{"compound": "Fr2ScAgCl6", "space_group": "I4/mmm, no. 139", "system": "sulfur-for-chlorine substitution (S(Cl)), 1 in 18", "method": "HSE06 hybrid DFT", "calculated width of the largest electronic gap close to EF [eV]": 2.849, "calculated energy gap between occupied and unoccupied states [eV]": 1.109, "net μ_spin per cell [Bohr magnetons]": 1, "max. atomic spin moment ms [Bohr magnetons]": 0.512}
{"compound": "cubic Hf3N4", "system": "chlorine-for-nitrogen substitution (Cl(N)), 1 in 16", "method": "HSE06 hybrid DFT", "calculated width of the largest electronic gap close to EF [eV]": 2.000, "calculated energy gap between occupied and unoccupied states [eV]": 0.000, "lab value": "undoped Hf3N4 (cubic Th3P4 type, I-43d): band gap 1.8 eV (nearly direct; spectroscopy combined with theory, soft X-ray spectroscopy)"}